Relaxed structures from a DFT study of SiCl3I adsorbed on Co/Si-terminated CoSi2(110)

They can include metastable forms and reference structures, such as a clean host or a free molecule. Learned potentials proposed many of the starting structures, and made any amorphous part.

A slab (Cl3Co30ISi61), relaxed in rev-vdW-DF2 with the first 54 atoms held:
95
Lattice="11.3475 0 0 -3.7825 10.6985 0 0 0 27.5" pbc="T T F"
Co 0 0 6
Si 6.935 0.446 6
Si 9.456 1.337 6
Co 5.043 1.783 6
Si 0.63 2.229 6
Si 3.152 3.12 6
Co -1.261 3.566 6
Si 5.674 4.012 6
Si 8.195 4.904 6
Co 3.783 5.349 6
Si -0.63 5.795 6
Si 1.891 6.687 6
Co -2.522 7.132 6
Si 4.413 7.578 6
Si 6.935 8.47 6
Co 2.522 8.915 6
Si -1.891 9.361 6
Si 0.63 10.253 6
Si 1.261 0.446 7.891
Co 8.195 0.892 7.891
Si 3.783 1.337 7.891
Si 6.304 2.229 7.891
Co 1.891 2.675 7.891
Si 8.826 3.12 7.891
Si 0 4.012 7.891
Co 6.935 4.458 7.891
Si 2.522 4.904 7.891
Si 5.043 5.795 7.891
Co 0.63 6.241 7.891
Si 7.565 6.687 7.891
Si -1.261 7.578 7.891
Co 5.674 8.024 7.891
Si 1.261 8.47 7.891
Si 3.782 9.361 7.891
Co -0.63 9.807 7.891
Si 6.304 10.253 7.891
Co 0 0 9.783
Si 6.935 0.446 9.783
Si 9.456 1.337 9.783
Co 5.043 1.783 9.783
Si 0.63 2.229 9.783
Si 3.152 3.12 9.783
Co -1.261 3.566 9.783
Si 5.674 4.012 9.783
Si 8.195 4.904 9.783
Co 3.783 5.349 9.783
Si -0.63 5.795 9.783
Si 1.891 6.687 9.783
Co -2.522 7.132 9.783
Si 4.413 7.578 9.783
Si 6.935 8.47 9.783
Co 2.522 8.915 9.783
Si -1.891 9.361 9.783
Si 0.63 10.253 9.783
Co 8.206 0.888 11.609
Co 6.935 4.457 11.612
Co 5.678 8.033 11.6
Si 1.216 0.444 11.741
Si 3.793 1.355 11.692
Si 6.309 2.225 11.691
Co 1.882 2.662 11.65
Si 8.831 3.123 11.691
Si -0.011 4.004 11.691
Si 2.538 4.891 11.691
Si 5.042 5.802 11.693
Co 0.634 6.241 11.684
Si 7.568 6.684 11.691
Si -1.274 7.569 11.69
Si 1.271 8.476 11.686
Si 3.787 9.363 11.695
Co -0.645 9.815 11.692
Si 6.327 10.262 11.75
Si 0.631 2.25 13.532
Si 3.164 3.122 13.539
Si -0.697 5.771 13.498
Si 1.971 6.714 13.492
Si 6.851 8.403 13.546
Si -1.954 9.332 13.482
Si 0.723 10.283 13.479
Si 7.002 0.484 13.584
Si 9.363 1.342 13.553
Co 5.06 1.801 13.559
Co 10.079 3.552 13.566
Si 5.74 4.037 13.555
Si 8.145 4.872 13.554
Co 3.804 5.343 13.557
Co 8.803 7.128 13.573
Si 4.485 7.593 13.583
Co 2.551 8.927 13.557
Co 7.544 10.688 13.699
I 10.922 0.034 16.363
Cl 8.708 7.416 16.948
Cl -0.606 10.056 16.97
Si -2.456 9.375 17.497
Cl -2.717 9.549 19.515

A slab (Cl3Co30ISi61), relaxed in rev-vdW-DF2 with the first 54 atoms held:
95
Lattice="11.3475 0 0 -3.7825 10.6985 0 0 0 27.5" pbc="T T F"
Co 0 0 6
Si 6.935 0.446 6
Si 9.456 1.337 6
Co 5.043 1.783 6
Si 0.63 2.229 6
Si 3.152 3.12 6
Co -1.261 3.566 6
Si 5.674 4.012 6
Si 8.195 4.904 6
Co 3.783 5.349 6
Si -0.63 5.795 6
Si 1.891 6.687 6
Co -2.522 7.132 6
Si 4.413 7.578 6
Si 6.935 8.47 6
Co 2.522 8.915 6
Si -1.891 9.361 6
Si 0.63 10.253 6
Si 1.261 0.446 7.891
Co 8.195 0.892 7.891
Si 3.783 1.337 7.891
Si 6.304 2.229 7.891
Co 1.891 2.675 7.891
Si 8.826 3.12 7.891
Si 0 4.012 7.891
Co 6.935 4.458 7.891
Si 2.522 4.904 7.891
Si 5.043 5.795 7.891
Co 0.63 6.241 7.891
Si 7.565 6.687 7.891
Si -1.261 7.578 7.891
Co 5.674 8.024 7.891
Si 1.261 8.47 7.891
Si 3.782 9.361 7.891
Co -0.63 9.807 7.891
Si 6.304 10.253 7.891
Co 0 0 9.783
Si 6.935 0.446 9.783
Si 9.456 1.337 9.783
Co 5.043 1.783 9.783
Si 0.63 2.229 9.783
Si 3.152 3.12 9.783
Co -1.261 3.566 9.783
Si 5.674 4.012 9.783
Si 8.195 4.904 9.783
Co 3.783 5.349 9.783
Si -0.63 5.795 9.783
Si 1.891 6.687 9.783
Co -2.522 7.132 9.783
Si 4.413 7.578 9.783
Si 6.935 8.47 9.783
Co 2.522 8.915 9.783
Si -1.891 9.361 9.783
Si 0.63 10.253 9.783
Co 1.893 2.676 11.617
Co 0.615 6.247 11.599
Co 5.69 8.022 11.636
Co -0.631 9.79 11.609
Si 1.261 0.442 11.69
Co 8.19 0.887 11.685
Si 3.779 1.324 11.685
Si 6.293 2.23 11.684
Si 8.838 3.119 11.687
Si -0.004 4.011 11.691
Co 6.938 4.473 11.692
Si 2.513 4.915 11.694
Si 5.021 5.809 11.695
Si 7.599 6.714 11.742
Si 1.268 8.464 11.703
Si 3.778 9.338 11.695
Si 6.323 10.25 11.694
Si -1.291 7.57 11.752
Si 6.85 0.407 13.491
Si 9.528 1.353 13.495
Co 5.015 1.771 13.546
Si 0.68 2.235 13.547
Si 5.569 3.986 13.48
Si 8.263 4.917 13.481
Si 6.899 8.475 13.549
Si 3.097 3.12 13.561
Co -1.244 3.574 13.57
Co 3.75 5.379 13.562
Si -0.534 5.799 13.552
Si 1.793 6.649 13.584
Si 4.447 7.594 13.557
Co 2.52 8.876 13.568
Si -1.814 9.423 13.553
Si 0.577 10.212 13.583
Co -3.759 10.686 13.566
Co -2.507 7.14 13.699
I -2.224 7.422 16.366
Cl 9.938 3.848 16.972
Cl 6.707 4.663 16.955
Si 8.574 5.275 17.5
Cl 8.649 5.583 19.517

A slab (Cl3Co30ISi61), relaxed in rev-vdW-DF2 with the first 54 atoms held:
95
Lattice="11.3475 0 0 -3.7825 10.6985 0 0 0 27.5" pbc="T T F"
Co 0 0 6
Si 6.935 0.446 6
Si 9.456 1.337 6
Co 5.043 1.783 6
Si 0.63 2.229 6
Si 3.152 3.12 6
Co -1.261 3.566 6
Si 5.674 4.012 6
Si 8.195 4.904 6
Co 3.783 5.349 6
Si -0.63 5.795 6
Si 1.891 6.687 6
Co -2.522 7.132 6
Si 4.413 7.578 6
Si 6.935 8.47 6
Co 2.522 8.915 6
Si -1.891 9.361 6
Si 0.63 10.253 6
Si 1.261 0.446 7.891
Co 8.195 0.892 7.891
Si 3.783 1.337 7.891
Si 6.304 2.229 7.891
Co 1.891 2.675 7.891
Si 8.826 3.12 7.891
Si 0 4.012 7.891
Co 6.935 4.458 7.891
Si 2.522 4.904 7.891
Si 5.043 5.795 7.891
Co 0.63 6.241 7.891
Si 7.565 6.687 7.891
Si -1.261 7.578 7.891
Co 5.674 8.024 7.891
Si 1.261 8.47 7.891
Si 3.782 9.361 7.891
Co -0.63 9.807 7.891
Si 6.304 10.253 7.891
Co 0 0 9.783
Si 6.935 0.446 9.783
Si 9.456 1.337 9.783
Co 5.043 1.783 9.783
Si 0.63 2.229 9.783
Si 3.152 3.12 9.783
Co -1.261 3.566 9.783
Si 5.674 4.012 9.783
Si 8.195 4.904 9.783
Co 3.783 5.349 9.783
Si -0.63 5.795 9.783
Si 1.891 6.687 9.783
Co -2.522 7.132 9.783
Si 4.413 7.578 9.783
Si 6.935 8.47 9.783
Co 2.522 8.915 9.783
Si -1.891 9.361 9.783
Si 0.63 10.253 9.783
Co 1.896 2.684 11.6
Co 0.641 6.238 11.609
Co -0.63 9.807 11.612
Si 1.26 0.453 11.693
Co 8.199 0.892 11.684
Si 3.786 1.335 11.692
Si 6.291 2.22 11.69
Si 8.836 3.127 11.686
Si 0.005 4.014 11.695
Co 6.92 4.465 11.693
Si 4.999 5.793 11.741
Si 7.575 6.704 11.692
Si -1.256 7.574 11.691
Co 5.664 8.011 11.65
Si 1.266 8.472 11.69
Si 3.771 9.353 11.691
Si 6.32 10.24 11.691
Si 2.545 4.913 11.75
Si 6.867 0.422 13.497
Si 9.536 1.365 13.492
Si 3.067 3.054 13.546
Si 5.61 3.982 13.481
Si 8.29 4.933 13.479
Si 4.413 7.599 13.533
Si 6.947 8.472 13.538
Co 5.02 1.779 13.574
Si 0.703 2.244 13.583
Co -1.23 3.578 13.557
Si -0.562 5.834 13.585
Si 1.798 6.691 13.553
Co -2.506 7.15 13.559
Co 2.513 8.902 13.566
Si -1.825 9.386 13.555
Si 0.58 10.221 13.553
Co -3.762 10.692 13.557
Co 3.761 5.339 13.7
I 3.354 5.38 16.363
Cl 4.933 2.065 16.934
Cl 6.959 4.71 16.962
Si 5.112 4.023 17.49
Cl 4.853 4.187 19.509

A slab (Cl3Co30ISi61), relaxed in rev-vdW-DF2 with the first 54 atoms held:
95
Lattice="11.3475 0 0 -3.7825 10.6985 0 0 0 27.5" pbc="T T F"
Co 0 0 6
Si 6.935 0.446 6
Si 9.456 1.337 6
Co 5.043 1.783 6
Si 0.63 2.229 6
Si 3.152 3.12 6
Co -1.261 3.566 6
Si 5.674 4.012 6
Si 8.195 4.904 6
Co 3.783 5.349 6
Si -0.63 5.795 6
Si 1.891 6.687 6
Co -2.522 7.132 6
Si 4.413 7.578 6
Si 6.935 8.47 6
Co 2.522 8.915 6
Si -1.891 9.361 6
Si 0.63 10.253 6
Si 1.261 0.446 7.891
Co 8.195 0.892 7.891
Si 3.783 1.337 7.891
Si 6.304 2.229 7.891
Co 1.891 2.675 7.891
Si 8.826 3.12 7.891
Si 0 4.012 7.891
Co 6.935 4.458 7.891
Si 2.522 4.904 7.891
Si 5.043 5.795 7.891
Co 0.63 6.241 7.891
Si 7.565 6.687 7.891
Si -1.261 7.578 7.891
Co 5.674 8.024 7.891
Si 1.261 8.47 7.891
Si 3.782 9.361 7.891
Co -0.63 9.807 7.891
Si 6.304 10.253 7.891
Co 0 0 9.783
Si 6.935 0.446 9.783
Si 9.456 1.337 9.783
Co 5.043 1.783 9.783
Si 0.63 2.229 9.783
Si 3.152 3.12 9.783
Co -1.261 3.566 9.783
Si 5.674 4.012 9.783
Si 8.195 4.904 9.783
Co 3.783 5.349 9.783
Si -0.63 5.795 9.783
Si 1.891 6.687 9.783
Co -2.522 7.132 9.783
Si 4.413 7.578 9.783
Si 6.935 8.47 9.783
Co 2.522 8.915 9.783
Si -1.891 9.361 9.783
Si 0.63 10.253 9.783
Co 1.897 2.691 11.604
Co 0.646 6.231 11.604
Co -0.634 9.808 11.612
Si 1.262 0.461 11.687
Co 8.199 0.894 11.683
Si 3.783 1.338 11.687
Si 6.29 2.223 11.689
Si 8.836 3.13 11.688
Si 0 4.012 11.698
Co 6.919 4.462 11.678
Si 5.007 5.78 11.737
Si 7.58 6.689 11.689
Si -1.249 7.571 11.687
Co 5.663 8.012 11.691
Si 1.26 8.469 11.684
Si 3.766 9.363 11.685
Si 6.317 10.252 11.686
Si 2.552 4.912 11.755
Si 6.864 0.424 13.499
Si 9.53 1.365 13.493
Si 5.64 3.983 13.509
Si 8.26 4.918 13.494
Si 4.341 7.571 13.489
Si 7.025 8.498 13.488
Si 0.576 10.237 13.545
Co 0.026 0.013 13.551
Co 5.021 1.782 13.565
Si 0.706 2.259 13.582
Si 3.074 3.053 13.557
Co -1.238 3.579 13.563
Si -0.55 5.825 13.582
Si 1.789 6.69 13.556
Co -2.489 7.131 13.553
Co 2.497 8.906 13.56
Si -1.832 9.381 13.557
Co 3.768 5.344 13.709
I 3.423 5.172 16.361
Cl 7.066 5.331 17.036
Cl 5.431 8.23 16.976
Si 5.326 6.27 17.532
Cl 5.005 6.133 19.544

A slab (Cl3Co30ISi61), relaxed in rev-vdW-DF2 with the first 54 atoms held:
95
Lattice="11.3475 0 0 -3.7825 10.6985 0 0 0 27.5" pbc="T T F"
Co 0 0 6
Si 6.935 0.446 6
Si 9.456 1.337 6
Co 5.043 1.783 6
Si 0.63 2.229 6
Si 3.152 3.12 6
Co -1.261 3.566 6
Si 5.674 4.012 6
Si 8.195 4.904 6
Co 3.783 5.349 6
Si -0.63 5.795 6
Si 1.891 6.687 6
Co -2.522 7.132 6
Si 4.413 7.578 6
Si 6.935 8.47 6
Co 2.522 8.915 6
Si -1.891 9.361 6
Si 0.63 10.253 6
Si 1.261 0.446 7.891
Co 8.195 0.892 7.891
Si 3.783 1.337 7.891
Si 6.304 2.229 7.891
Co 1.891 2.675 7.891
Si 8.826 3.12 7.891
Si 0 4.012 7.891
Co 6.935 4.458 7.891
Si 2.522 4.904 7.891
Si 5.043 5.795 7.891
Co 0.63 6.241 7.891
Si 7.565 6.687 7.891
Si -1.261 7.578 7.891
Co 5.674 8.024 7.891
Si 1.261 8.47 7.891
Si 3.782 9.361 7.891
Co -0.63 9.807 7.891
Si 6.304 10.253 7.891
Co 0 0 9.783
Si 6.935 0.446 9.783
Si 9.456 1.337 9.783
Co 5.043 1.783 9.783
Si 0.63 2.229 9.783
Si 3.152 3.12 9.783
Co -1.261 3.566 9.783
Si 5.674 4.012 9.783
Si 8.195 4.904 9.783
Co 3.783 5.349 9.783
Si -0.63 5.795 9.783
Si 1.891 6.687 9.783
Co -2.522 7.132 9.783
Si 4.413 7.578 9.783
Si 6.935 8.47 9.783
Co 2.522 8.915 9.783
Si -1.891 9.361 9.783
Si 0.63 10.253 9.783
Co 1.894 2.677 11.61
Co 6.927 4.458 11.646
Co 0.635 6.242 11.61
Co -0.625 9.807 11.603
Si 1.269 0.449 11.688
Co 8.189 0.896 11.734
Si 3.789 1.341 11.716
Si 6.272 2.241 11.712
Si 8.83 3.145 11.686
Si 0.005 4.016 11.687
Si 2.53 4.907 11.701
Si 5.027 5.786 11.703
Si 7.581 6.686 11.698
Si -1.263 7.577 11.696
Co 5.673 8.018 11.666
Si 1.264 8.467 11.695
Si 3.773 9.344 11.692
Si 6.321 10.241 11.685
Si 9.611 1.391 13.436
Si 6.807 0.399 13.455
Co -1.239 3.603 13.55
Si 5.679 4.024 13.54
Si 8.202 4.904 13.534
Si 4.377 7.567 13.52
Si 6.978 8.482 13.514
Co 5.009 1.792 13.615
Si 0.699 2.263 13.588
Si 3.068 3.116 13.553
Co 3.776 5.338 13.581
Si -0.56 5.836 13.564
Si 1.835 6.645 13.562
Co -2.504 7.13 13.569
Co 2.499 8.894 13.572
Si -1.818 9.369 13.566
Si 0.55 10.213 13.559
Co -3.74 10.695 13.551
Cl 4.771 1.73 16.582
I 8.396 1.134 16.693
Cl 1.985 9.276 17.028
Si 6.167 0.525 17.494
Cl 6.027 0.786 19.513
